Computed values

PET-MAD-S 1.6 (machine-learned potential) predicts that orthorhombic TiAg$_{2}$BaSe$_{4}$ (space group I222) ((001) biaxial strain, ε = +1%) has a ΔE vs. the undeformed cell of 1.091 meV atom⁻¹ and an average in-plane stress (tensile positive) of 0.645 GPa.
rev-vdW-DF2 gives monoclinic ZnSnS$_{2}$ (space group Pm) ((010) biaxial strain, ε = -1.5%) a ΔE vs. the undeformed cell of 1.975 meV atom⁻¹ and an average in-plane stress (tensile positive) of -0.768 GPa.
r2SCAN predicts that GeSiO4 (space group Cmmm) (+1.12% shear strain between [001] and [100]) has a ΔE vs. the undeformed cell of 0.772 meV atom⁻¹ and a shear stress of 2.593 GPa.
PBEsol predicts that a sheet of Pt$_{2}$SnS$_{2}$Te$_{3}$Se (+2.4% uniaxial strain along the shortest lattice vector) has a ΔE vs. the undeformed cell of 4.468 meV atom⁻¹ and a uniaxial stress (tension positive) of 1.498 N/m.
MACE-MPA-0 (machine-learned potential) predicts that orthorhombic HgZn$_{2}$CdSe$_{2}$Te$_{2}$ (space group Cmm2) (+2.25% shear deformation between [010] and [100]) has a ΔE vs. the undeformed cell of 0.453 meV atom⁻¹ and a shear stress of 0.215 GPa.
rigid-ion Morse (force field) gives orthorhombic SnGeO$_{4}$ (space group Pmn2$_{1}$) ((010) biaxial strain, ε = +1%) a ΔE vs. the undeformed cell of 2.518 meV atom⁻¹ and an average in-plane stress (tensile positive) of 3.755 GPa.
PBE predicts that trigonal Al$_{2}$Ga$_{3}$In$_{3}$As$_{8}$ (space group P3m1) ((0001) biaxial strain, ε = +1.2%) has a ΔE vs. the undeformed cell of 2.927 meV atom⁻¹ and an average in-plane stress (tensile positive) of 1.518 GPa.
MACE-MPA-0 (machine-learned potential) gives monoclinic Ge$_{2}$SiN$_{4}$ (space group Pm) (+2.4% shear deformation between [001] and [010]) a ΔE vs. the undeformed cell of 1.454 meV atom⁻¹ and a shear stress of 1.633 GPa.
PET-OMat-S (machine-learned potential) predicts that orthorhombic ZnMgO$_{2}$ (space group Pmn2$_{1}$) ((001) biaxial strain, ε = +1.6%) has a ΔE vs. the undeformed cell of 3.903 meV atom⁻¹ and an average in-plane stress (tensile positive) of 3.028 GPa.
PET-OMat-S+D3(BJ) (machine-learned potential) gives monoclinic In$_{3}$GaSc$_{2}$N$_{6}$ (space group Cm) ((100) biaxial strain, ε = -2%) a ΔE vs. the undeformed cell of 9.844 meV atom⁻¹ and an average in-plane stress (tensile positive) of -7.126 GPa.
LDA gives InGaPAs (space group Pm) (-1.5% biaxial strain in the (100) plane) a ΔE vs. the undeformed cell of 5.302 meV atom⁻¹ and an average in-plane stress (tensile positive) of -2.450 GPa.
LDA gives tetragonal ScTlF$_{4}$ (space group P4/mmm) (uniaxial [001] strain of +3%, laterally clamped) a ΔE vs. the undeformed cell of 3.173 meV atom⁻¹ and a uniaxial tensile stress (negative in compression) of 2.460 GPa.
PBEsol predicts that rhombohedral AlIn$_{6}$P$_{4}$As$_{3}$ (space group R3m) (uniaxial [0001] strain of +1%, laterally clamped) has a ΔE vs. the undeformed cell of 0.945 meV atom⁻¹ and a uniaxial tensile stress (negative in compression) of 1.190 GPa.
MACE-MPA-0 (machine-learned potential) gives Ge6Sn2Se7Te (space group Pm) (+3% biaxial strain in the (001) plane) a ΔE vs. the undeformed cell of 2.627 meV atom⁻¹ and an average in-plane stress (tensile positive) of 0.476 GPa.
MACE-MPA-0 (machine-learned potential) predicts that PtSn4 (space group Ccce) (+1.5% biaxial strain in the (001) plane) has a ΔE vs. the undeformed cell of 3.432 meV atom⁻¹ and an average in-plane stress (tensile positive) of 1.438 GPa.
PBE+D3(BJ) gives In3GaTe2Se2 (space group P3m1) (+1% biaxial strain in the (0001) plane, other dimensions held) a ΔE vs. the undeformed cell of 1.369 meV atom⁻¹ and an average in-plane stress (tensile positive) of 0.737 GPa.
PBE gives SiSn (space group R-3m) (+2% biaxial strain in the (11-20) plane, other dimensions held) a ΔE vs. the undeformed cell of 8.838 meV atom⁻¹ and an average in-plane stress (tensile positive) of 2.396 GPa.
PET-OMAD-S (machine-learned potential) gives tetragonal ZrHfSr$_{2}$O$_{6}$ (space group P4/mbm) ((001) biaxial strain, ε = +2.4%) a ΔE vs. the undeformed cell of 13.52 meV atom⁻¹ and an average in-plane stress (tensile positive) of 6.431 GPa.
r2SCAN gives orthorhombic Hf$_{2}$BiKO$_{6}$ (space group Pmm2) (-1.5% axial strain in the [010] direction) a ΔE vs. the undeformed cell of 2.406 meV atom⁻¹ and a uniaxial tensile stress (negative in compression) of -3.554 GPa.
PBEsol predicts that tetragonal Zr$_{2}$HfN$_{3}$ (space group I4/mmm) ((100) biaxial strain, ε = +1%) has a ΔE vs. the undeformed cell of 3.717 meV atom⁻¹ and an average in-plane stress (tensile positive) of 5.191 GPa.
SevenNet-0 (machine-learned potential) gives rhombohedral FeNi (space group R-3m) ((0001) biaxial strain, ε = +1.5%) a ΔE vs. the undeformed cell of 5.121 meV atom⁻¹ and an average in-plane stress (tensile positive) of 4.634 GPa.
r²SCAN+rVV10 predicts that trigonal Zr$_{3}$HfSe$_{8}$ (space group P-3m1) ((0001) biaxial strain, ε = +1%) has a ΔE vs. the undeformed cell of 2.201 meV atom⁻¹ and an average in-plane stress (tensile positive) of 1.358 GPa.
GFN1-xTB (tight binding) gives a sheet of MoSSe (biaxial strain ε$_{∥}$ = +1%) a ΔE vs. the undeformed cell of 1.977 meV atom⁻¹ and an average in-plane stress σ$_{2D}$ (+ tensile, − compressive) of 0.972 N/m.
LDA predicts that orthorhombic AlIn$_{4}$P$_{2}$Sb$_{3}$ (space group Imm2) ((001) biaxial strain, ε = -1%) has a ΔE vs. the undeformed cell of 1.435 meV atom⁻¹ and an average in-plane stress (tensile positive) of -0.795 GPa.
PBE predicts that Cs2Au2I3Cl3 (space group Fmm2) (+2.4% uniaxial strain along [001], other dimensions held) has a ΔE vs. the undeformed cell of 1.090 meV atom⁻¹ and a uniaxial tensile stress (negative in compression) of 0.380 GPa.
PET-MAD-S 1.6+D3(BJ) (machine-learned potential) predicts that wurtzite HgTe (space group P63mc) (-0.75% biaxial strain in the (11-20) plane) has a ΔE vs. the undeformed cell of 0.588 meV atom⁻¹ and an average in-plane stress (tensile positive) of -0.407 GPa.
PBEsol predicts that tetragonal AgSrSF (space group P4/nmm) (-1.2% axial strain in the [001] direction) has a ΔE vs. the undeformed cell of 0.510 meV atom⁻¹ and a uniaxial tensile stress (negative in compression) of -0.632 GPa.
PBE predicts that orthorhombic SnSiO$_{4}$ (space group Cmmm) (uniaxial [001] strain of +1%, laterally clamped) has a ΔE vs. the undeformed cell of 1.254 meV atom⁻¹ and a uniaxial tensile stress (negative in compression) of 4.419 GPa.
MACE-MPA-0 (machine-learned potential) predicts that SrPbTiSnO6 (space group Pmm2) (+1.5% biaxial strain in the (001) plane) has a ΔE vs. the undeformed cell of 4.577 meV atom⁻¹ and an average in-plane stress (tensile positive) of 3.575 GPa.
r2SCAN predicts that Cd3Zn2O5 (space group R-3m) (+2% uniaxial strain along [0001], other dimensions held) has a ΔE vs. the undeformed cell of 3.750 meV atom⁻¹ and a uniaxial tensile stress (negative in compression) of 5.105 GPa.
PBE predicts that triclinic SnSiGeO$_{6}$ (space group P1) ((001) biaxial strain, ε$_{∥}$ = -4.5%, ε$_{⊥}$ = 0) has a ΔE vs. the undeformed cell of 13.64 meV atom⁻¹ and an average in-plane stress (tensile positive) of -3.486 GPa.
PET-MAD-S 1.6 (machine-learned potential) gives trigonal SnSi$_{5}$C$_{3}$Ge$_{3}$ (space group P3m1) (-0.5% axial strain in the [0001] direction) a ΔE vs. the undeformed cell of 0.317 meV atom⁻¹ and a uniaxial tensile stress (negative in compression) of -1.225 GPa.